First-principles data

tBuNH2 adsorbed on hydroxylated anatase TiO2(001), with 4.7 terminal OH per nm², undissociated, 0.78 molecules/nm² by r2SCAN+rVV10 (remark: the real surface's reconstruction is left out; at best metastable, as a reacted form is lower in r2SCAN+rVV10) → sum of the net atomic Bader charges over the adsorbate 0.15 e, vacuum energy level shift on adsorption -0.68 eV
a-InGaZnO4 at a low density of 4.75 g/cm³, O atom (of a hydroxyl; neighbours Zn at 2.12 Å (which has 4 O), Zn at 2.13 Å (4 O), In at 2.21 Å (6 O); H at 0.996 Å; 1.0 Å from the defect) at interstitial H (charge +1; as a hydroxyl; nearest metals Zn at 2.5 Å, In at 2.6 Å, Zn at 2.6 Å, In at 2.8 Å and In at 3.0 Å) by HSE06 ΔSCF on r2SCAN geometries (remark: a learned potential made the glass; without the cell's charged background, about 0.2 eV higher per unit of positive charge) → EB(O 1s) − ⟨EB(O 1s, defect-free film)⟩ 1.95 eV
atomic P adsorbed on Si-terminated MnP-type RhSi(011) (axes b < a < c) by RPBE//rev-vdW-DF2 (remark: the same calculation in rev-vdW-DF2 missed its lab check) → energy of formation from PH3(g) and H2(g) -0.57 eV
moly disilicide (MoSi2) in I4/mmm, self-supporting film (orientation (001), thickness 0.78 nm), atomic layers: 6, termination: Si on Mo (both surfaces), as-cut outer layer spacing: 1.29 Å, adsorbate: N (ordered, top surface), coverage: 9.7 atoms/nm², temperature: 300 K, current direction: [010] by PBEsol on rescaled r2SCAN geometries (remark: not checked against measurements) → ballistic-limit G/W 5.44 G₀/nm, ballistic conductance per unit cross-sectional area 0.540 ×10¹⁵ S/m², ratio of ballistic conductance per cross-sectional area to that of the bulk 4.59, electrical conductivity normalized to the bulk value for the same constant relaxation time 2.48
Cu1 Lu1 Sb2 in P4/nmm, after r2SCAN structural relaxation by r2SCAN + spin-orbit coupling → mean Fermi velocity vF 9.74 ×10⁵ m/s
methylated amorphous SiO2 (a model of SiOCH), with 2.8 Si-CH3 and 1.4 OH per nm², carrying the product of O-H* + Ru(EtCp)(dmpd) → O-Ru(EtCp)* + Hdmpd, H2 adsorbed, A = 1.45 nm² per cell by rev-vdW-DF2//r2SCAN+rVV10 (remark: not checked against measurements; one patch of a glass that a learned potential made; the precursor's own reaction is doubtful; the slab may have a lower form) → ΔE_ads for the molecularly adsorbed state (negative = stable) -0.42 eV
Cl2 adsorption on OH- and H-covered Si(100)-2×1, one OH and one H per dimer, all OH on the same side of the row, undissociated, 0.85 molecules/nm² by r2SCAN+rVV10 (remark: at best metastable, as a reacted form is lower in r2SCAN+rVV10) → shortest donor-H-to-acceptor distance in O-H···Cl hydrogen bonds from the surface 2.41 Å, largest Cl-Cl bond length change, adsorbed minus free molecule 0.040 Å
wurtzite AlN with Be on 16.7% of the cation sites and Zr on 16.7% of the cation sites, stress-free, one quasi-random Al32Be8Zr8N48 cell by r2SCAN+rVV10 → effective number of nearest neighbors of N 3.8, average bond length of N 1.903 Å
gas-phase reaction BH2(NEt2) → BH3 + EtN=CHMe by transition-state theory on CCSD(T)//PBE0-D3(BJ) (remark: not checked against measurements; the saddle lies below the separated products) → log10(k∞/s⁻¹) at 200 °C -10.4, log10(k∞/s⁻¹) at 300 °C -6.2, log10(k∞/s⁻¹) at 400 °C -3.2
amorphous MoO3 with 4.1 OH/nm² (model of the native oxide on Mo), reaction O-H* + HfCl4 → O-HfCl3* + HCl at a full inhibitor layer of (dimethylamino)trimethylsilane (bound by SiMe3(NMe2) + H* → SiC3H9* + C2H7N; 2.7 per nm²), less one molecule per cell,, A = 1.46 nm² per cell by rev-vdW-DF2//r2SCAN+rVV10 (remark: not checked against measurements; a surface atom is drawn up, over an unknown barrier; one patch of a glass that a learned potential made) → reaction energy from the separated reactants to the adsorbed products -0.46 eV, overall reaction energy, separated reactants to separated products -0.16 eV
first activated complex formed as H3PO4 splits the indium–phosphorus bond of InCl2(H2O)-PH2 (a cluster mimicking InP) in aqueous solution, 3 further explicit waters, etchant at 1 mol/L, a path on which the metal first binds the new group; at this point: In-O forms by B3LYP-D4/C-PCM → interatomic distance r(In-P) for the bond to the departing group 2.502 Å, magnitude of the imaginary frequency ν‡ 46 1/cm, length of the forming In–O bond 2.673 Å, forming bond–leaving group bond angle 85 deg
a single Mo adatom on Mo(110) with Ni in a quarter of its top layer by DFT-PBEsol (remark: the same calculation in r2SCAN+rVV10 missed its lab check on metal adatoms; the added element's arrangement is assumed) → adsorption energy relative to the free atom (negative = bound) -6.093 eV
polar orthorhombic ZrO2 with Si substituting for 6.25% of the cations, uniform switching through the tetragonal structure, (001) film, ε_biax = -2%, one quasirandom Zr30Si2O64 cell by r2SCAN+rVV10 (remark: not checked against measurements) → energy of the switched state referenced to the as-built state, dopants staying on the same sites 6.8 meV per formula unit, ½ΔP on switching, c-axis component 50.5 μC cm⁻²
Mg-Sn co-doped wurtzite AlN with 25% Mg and 25% Sn on the cation sites, zero stress, one Al24Mg12Sn12N48 special quasirandom structure (SQS) by r2SCAN+rVV10 → mean Born effective charge of nitrogen at right angles to the c axis -2.54 e, mean BEC of N along c -2.70 e
amorphous In-Ga-Zn oxide (In:Ga:Zn = 1:1:2), O atom (neighbours Ga at 1.78 Å (which has 3 O), Zn at 1.90 Å (4 O), In at 2.10 Å (5 O); 2.86 Å from the defect) at an O vacancy (charge +1; the missing O was bonded to 1 In and 2 Ga; nearest metals Ga at 1.8 Å, Ga at 1.8 Å, In at 2.3 Å, Zn at 3.1 Å and Ga at 3.4 Å) by LAK on r2SCAN geometries (remark: not checked against measurements; a learned potential made the glass; this form is never the stable one in HSE06) → ¹⁷O isotropic hyperfine coupling constant -26.7 MHz, smallest-magnitude principal component of the oxygen-17 hyperfine interaction -17.1 MHz, principal value of A(¹⁷O) with the second-largest magnitude -17.7 MHz, largest-magnitude principal value of the ¹⁷O hyperfine tensor -45.4 MHz
gaseous IrF3Cl, name: chlorotrifluoroiridium by binary-encounter-Bethe (BEB) theory on Hartree-Fock orbitals with an ωB97M-V threshold (remark: not checked against measurements; Hartree-Fock's electronic state may differ from DFT's) → peak electron-impact TICS 9.34 Å², electron energy at the peak of the ionisation cross section 102 eV
a-Ga2O3, O atom (bonded to 3 Ga at 1.87 to 1.98 Å), quenched sample no. 3, free of defects by DFT-r2SCAN (remark: such values missed their lab check; a learned potential made the glass) → C_Q (e²qQ/h) of ¹⁷O 4.89 MHz, EFG tensor asymmetry 0.55
Ta3N5 in Cmcm, interstitial Ti by DFT-r2SCAN → nearest-neighbour distance dNN of Ti (neighbour: N), charge +4 2.10 Å, nearest-neighbour distance dNN of Ti (neighbour: N), charge +3 2.21 Å, nearest-neighbour distance dNN of Ti (neighbour: N), charge +2 2.22 Å, nearest-neighbour distance dNN of Ti (neighbour: N), charge +1 2.23 Å, nearest-neighbour distance dNN of Ti (neighbour: N), charge 0 2.19 Å
non-crystalline In–Ga–Zn oxide with [In]:[Ga]:[Zn] = 2:3:1, Zn atom (neighbours O at 1.94, 1.94 and 1.96 Å; nearest metal Zn at 2.57 Å; 1.88 Å from the defect) at an O vacancy (charge +1; the missing O was bonded to 1 In, 1 Ga and 2 Zn; nearest metals Zn at 1.9 Å, Zn at 1.9 Å, Ga at 2.0 Å, In at 2.4 Å and In at 3.3 Å) by DFT-r2SCAN (remark: a learned potential made the glass; the structure isn't a minimum in HSE06; this form is never the stable one in HSE06) → local s spin magnetization inside the PAW sphere 0.051 electrons, l = 1 projected spin population in the atom's PAW augmentation sphere 0.058 electrons, d contribution to the atomic spin moment inside the PAW sphere 0.011 electrons
Si-terminated bare CoSi2(111) surface (outermost trilayer Si-Co-Si), C atom (in CH3; bonded to 3 H, and to Si of the surface; one of 2 alike) of reacted AlMe3 (split into CH3Al (on Co and Si) and 2 × CH3 (on Si)), θ = 0.91 nm⁻² by r2SCAN+rVV10 (remark: other products may be lower) → C–H bond length 1.09 Å, adsorbate–substrate bond distance d(C–Si) 1.89 Å, vertical position with respect to the top non-H surface atom prior to adsorption 1.9 Å
SF6 adsorbed on the clean RuAl(110) surface, undissociated, 1.00 molecules/nm² by r2SCAN+rVV10 (remark: at best metastable, as a reacted form is lower in r2SCAN+rVV10) → sum of the net atomic Bader charges over the adsorbate -0.07 e, adsorbate-induced work function change -0.17 eV
4H-carborundum in P63mc, Zr_Si, 2a site, CN = 4 (C), d_avg = 1.88 Å by DD-RSH-CAM → single stable charge state of the dopant 0.00 e
the reaction CH3I* → CH3* + I* on Si-terminated NbSi2(10-12) by RPBE//rev-vdW-DF2 → transition-state energy relative to the adsorbed reactant 0.88 eV, TS energy vs. gas-phase reactant 0.80 eV
single silver adatom on suspended monolayer ZrS2 (1T polytype) without defects by RPBE on r2SCAN+rVV10 geometries (remark: the same calculation in r2SCAN+rVV10 missed its lab check; may not be converged) → transition-state energy for penetration relative to the free atom 1.93 eV